formula  symmetry  system  method  remark  result
Si2N2O (amorphous, surface groups per nm²: 1.7 NH2, 3.4 OH, 3.4 NH)  -  etch step (*N)(*O)2Si(OH) + H2O(g) + H2O(g) → (*O)2Si(OH)2 + *NH + H2O(g) (H2O breaking the Si-N back bond, with a second H2O as the proton's relay), four-coordinate Si site, Si-O = 1.62/1.63/1.63 Å and Si-N = 1.71 Å in the initial state, 1.71 Å bond dissociates, 1.18 nm² periodic cell  HSE06-D3(BJ)//r2SCAN+rVV10  its edge-sharing tetrahedra may be unusually reactive; one patch of a glass that a learned potential made; one site of one small amorphous model; the surface is metastable, as it has a lower form  computed thin-slab E_gap incl. surface states after reaction and desorption of any volatile product 5.18 eV; slab HOMO energy vs. vacuum after reaction, with any gas-phase product removed -6.21 eV; lowest unoccupied orbital energy ε_LUMO of the slab relative to E_vac (post-step, any volatile product removed) -1.03 eV
atomic H adsorbed on Ru(10-15) precovered with 0.6 cymene per nm²  -  1.69 nm² cell, cymene: p-cymene  rev-vdW-DF2  the search may have missed a lower arrangement of the layer  d_min(H–Ru), adsorbate H to surface Ru 1.82 angstrom
2-atom Nb cluster on H-covered Si(100)-(2×1), each dimer atom bearing one H  -  putative global minimum, including any reaction with the surface  PBEsol  the same calculation in r2SCAN+rVV10 missed its lab check; an atom lies within the surface; the lowest form lies wholly beneath the top layer; it reacts with the surface, and a lower structure may well be missing; the program warned about an electronic state  E_b/n relative to isolated gas-phase atoms (positive = bound) 5.92 eV
gas-phase abstraction Rh(EtCp)(CO)2 + Cl → Rh(cyclo[C(CH2CH2)CHCHCHCH])(CO)2 + HCl  -  -  ωB97M-V//ωB97X-D3(BJ)  this method missed its lab check on activation energies; the saddle lies below the separated products  ΔH‡(298 K) relative to separated reactants on the doublet surface -15.0 kJ/mol
the reaction Si3H8* → SiH3SiH2* + SiH3* on Si-terminated Mo3Si(110) precovered with 3.0 CO per nm²  -  1.35 nm² cell  r2SCAN+rVV10//rev-vdW-DF2  not checked against measurements; it may split as it lands; an adsorbate has partly split  energy of reaction with all species adsorbed separately -1.27 eV
C substituting for Si at the coincidence interface of C54 TiSi2(001) with Ru(0001)  -  one solute atom per 0.79 nm², matched at 1:3 surface cells, rotated by 29.9°, Ru strained by 2% and 1.4%, with a the shortest axis and c the longest  PBEsol  the same calculation in r2SCAN missed its lab check; an idealized interface, with no sites tried inside the Ru; may depend strongly on the coverage; the conductor would break within itself first  Rice-Wang ΔW_sep per solute, solute retained on the cleaved Ru surface (< 0 embrittling) -1.86 eV
aluminum (Al)  Fm-3m, No. 225  Cd diffusing by the vacancy mechanism, substitutional on the Al site, paired with V_Al  PBEsol on r2SCAN geometries  the same calculation in r2SCAN missed its lab check on differences between solutes  activation energy of diffusion with equilibrium vacancies 1.22 eV; activation energy of diffusion at a fixed vacancy concentration 0.52 eV
Al3Ni2  P-3m1, No. 164  Li-for-Al substitution (LiAl), lowest-energy inequivalent site  r2SCAN  -  Bader charge on Li 0.83 e; atomic magnetic moment of lithium 0 μB; V_rel 0.2 Å3; nearest Li–Ni separation 2.44 angstrom; nearest Li–Al separation 2.67 angstrom
a-InZnO (In:Zn = 1:1)  -  O atom (neighbours Zn at 1.97 Å (which has 4 O), Zn at 2.02 Å (4 O), In at 2.15 Å (5 O), In at 2.32 Å (5 O)), pristine structure from quench run 5, 1 eV line broadening, absolute energy scale set by the measured peak of ZnO  r2SCAN with half a core hole  not checked against measurements; a learned potential made the glass  O K-edge XANES peak height (absolute cross section, peak 1 of 4) 0.97 Mb; O K-edge XAS peak cross-section (peak 2 of 4) 0.97 Mb; O K-edge absorption cross section at the 3rd of 4 peaks 1.11 Mb; O K-edge XAS peak cross-section (peak 4 of 4) 0.65 Mb
reaction Hf(MeCp)(CH3)* → Hf(MeCp)* + CH3* on Si-terminated HfSi(210) (axes b < c < a)  -  -  r2SCAN+rVV10//rev-vdW-DF2  this method puts whole depositions too far uphill  energy of reaction with all species adsorbed separately 1.12 eV
one Zr adatom at the A step of Ni(111), the step with a square microfacet  -  -  transition-state theory on r2SCAN+rVV10 with RPBE's prefactor  this method missed its lab check on barriers; only a scale, as the barrier is under 3 kT  hopping rate per path along the step edge, at its foot, at 400 °C 1.8e+11 s⁻¹
Ga DB backed by three N atoms near the interface of SiO2 with the polar faces of GaN  -  0.7 Å into the GaN from interface 1, the Ga face, (0001), of GaN against SiO2, total charge 0, reaction: among the atoms of Ga-F + H2O, a step that breaks Ga-O, Ga-F and O-H and forms Ga-O, Ga-O and F-H  r2SCAN+rVV10  one path at one site in one model; a more direct path may be much lower; an end point may not be fully relaxed; may include a change elsewhere in the stack; the path dips below its end; not checked against measurements  reverse activation energy 0.07 eV
zinc-blende SiGe  F-43m  Zn on Si's site, an ordered alloy, charge 0, spin 1, about C3v symmetry, nucleus: Zn with 4 Ge at 2.37 to 2.46 Å, part of the defect, 2.46 Å from the atom with the most spin  HSE06  probably depends on the cell's size; rough, as it's sensitive to the k-mesh; the isotropic part lacks core polarization  zinc-67 hyperfine interaction along the principal axis of weakest coupling -8.21 MHz; ⁶⁷Zn principal hyperfine coupling constant (intermediate in magnitude) -8.21 MHz; principal component of A(⁶⁷Zn) with the largest absolute value -18.7 MHz
amorphous Ga-Zn oxide (Ga:Zn = 5:1)  -  Ga atom (bonded to 5 O at 1.85 to 1.99 Å) (the higher in coupling of 2 such), defect-free, quenched sample 6  r2SCAN  such values missed their lab check; a learned potential made the glass  C_Q(⁷¹Ga) 8.7 MHz; electric field gradient asymmetry parameter 0.62
the reaction CF3CHCHC(CF3)O* → CF3CCHC(CF3)O* + H* on Al/Cu-terminated θ-CuAl2(101)  -  -  r2SCAN+rVV10//rev-vdW-DF2  the same calculation in rev-vdW-DF2 missed its lab check; the surface itself rearranges  energy barrier for the surface reaction from the adsorbed initial state 1.42 eV
amorphous phase of In-Ga-Zn-O with 1:3:2 cation stoichiometry  -  Ga atom (bonded to 4 O; 3.54 Å from the defect) at an O vacancy (charge +2; the missing O was bonded to 1 In, 1 Ga and 2 Zn; nearest metals Ga at 2.0 Å, Zn at 2.1 Å, Zn at 2.5 Å, In at 2.7 Å and Ga at 3.5 Å)  HSE06 on r2SCAN geometries  such values missed their lab check; a learned potential made the glass; includes a lasting rearrangement of the glass  C_Q(⁷¹Ga) -17.1 MHz
hexagonal lanthanum oxide  P-3m1, No. 164  N–F complex (NO–FO), charge -2, on the O site with 6 La at 2.73 Å and the O site with 4 La at 2.37 to 2.45 Å, atom: N with 4 La at 2.26 to 2.44 Å, part of the defect  HSE06 ΔSCF on r2SCAN geometries  such values missed their lab check  ΔE_B(N 1s) relative to N_O (q = -1) -0.32 eV
Ge(100)-(2×1) with the dangling bond of every dimer atom saturated by one H  -  surface Ge atom (bonded to 3 Ge, and to Ru of the adsorbate; 1.2 Å below the adsorbate-free surface's top heavy atom; one of 2 alike) beside reacted RuO4 (split into GeHO3Ru (with GeH from the slab, on Ge) and O (on Ge)), adsorbed at a surface density of 0.78 × 10¹⁴ per cm²  r2SCAN ΔSCF on r2SCAN+rVV10 geometries  its lab check passed, but had no case like this; a 3p hole stands in for the 3d one; other products may be lower  E_B(Ge 3d5/2) (adsorbate-free surface E_vac = 0, calibrated to one experimental line) 33.59 eV; Ge 3d5/2 core-level shift with respect to the substrate line -0.06 eV; Ge 3d5/2 initial-state shift vs. the substrate line -0.01 eV; final-state contribution to the Ge 3d5/2 core-level shift relative to the substrate peak -0.05 eV
hydroxylated (001) surface of monoclinic HfO2 with 7.6 bridging OH groups per nm²  -  band of the bend of OH bonded to two Hf (the 2nd highest in wavenumber of 3 such; 3 modes per cell) at the reacting site after the step O-H* + O-MoO2Cl* → (O)2MoO2* + HCl (earlier: MoO2Cl2 binds at O-H and loses Cl as HCl), A_cell = 1.1 nm²  r2SCAN+rVV10  such values missed their lab check in r2SCAN+rVV10; the product may have lower forms  lowest harmonic frequency in the band 749 cm^-1; upper end of the band's harmonic frequency range 763 cm^-1; harmonic vibrational frequency for an electric field normal to the surface 761 cm^-1; harmonic wavenumber for an electric field parallel to the surface 755 cm^-1
the gas-phase protolysis YCp3 + HCl → YCp2Cl + CpH  -  -  transition-state theory with Eckart tunneling on ωB97M-V//ωB97X-D3(BJ)  this method missed its lab check on rates; overstated, as the saddle lies below the reactants  log10 rate constant (cm3 molecule-1 s-1, 100 °C, high-P limit) -12.7; log10 rate constant (cm3 molecule-1 s-1, 200 °C, high-P limit) -12.7; log10 rate constant (cm3 molecule-1 s-1, 300 °C, high-P limit) -12.6; log10 rate constant (cm3 molecule-1 s-1, 400 °C, high-P limit) -12.6
a-InZnO (In:Zn = 2:1)  -  Zn atom (bonded to 4 O; 3.52 Å from the defect) at an O vacancy holding two H (charge +2; as one H on metal and a hydroxyl; the missing O was bonded to 4 In; nearest metals In at 1.9 Å, In at 2.4 Å, In at 2.5 Å, In at 2.9 Å and Zn at 3.5 Å)  r2SCAN  not checked against measurements; a learned potential made the glass; without the cell's charged background, about 0.2 eV higher per unit of positive charge; with the core hole its sign may differ  Zn 1s XPS binding energy shift (initial-state approximation) referenced to the mean of all Zn sites in the defect-free film -0.07 eV; Zn 1s binding energy shift in the initial-state approximation, relative to the same atom without the defect 0.03 eV
Cl diffusion along the coincidence interface of Cu(111) with bcc Ta(110)  -  14:10 coincidence cell, rotation angle 10.2°, Ta strained by 3.1% and -2.7%  r2SCAN  this method missed its lab check; an idealized interface  E_m of the Cl–vacancy complex on Cu sites, ∥ [-101] 2.20 eV; E_m of the Cl–vacancy complex on Cu sites, ∥ [1-21] 2.20 eV; Cl interstitial(cy) migration barrier along [-101] 1.77 eV; Cl interstitial(cy) migration barrier along [1-21] 1.77 eV
w-aluminum nitride  -  W-for-Al substitution (WAl), μ_tot(q = +2) = 1 μB, μ_tot(q = +1) = 2 μB  HISS  -  mass-weighted displacement ΔQ between charge states +2 and +1 1.63 amu^½ Å; maximum atomic displacement between charge states +2 and +1 0.10 angstrom
amorphous In-Ga oxide (In:Ga = 1:5)  -  O atom (bonded to 1 In and 2 Ga; 3.66 Å from the defect) at interstitial H (charge +1; as a hydroxyl; nearest metals Ga at 2.3 Å, Ga at 2.6 Å, Ga at 2.8 Å, Ga at 2.8 Å and Ga at 2.8 Å)  HSE06 on r2SCAN geometries  such values missed their lab check; a learned potential made the glass  ¹⁷O quadrupole coupling C_Q (eQV_zz/h) 5.73 MHz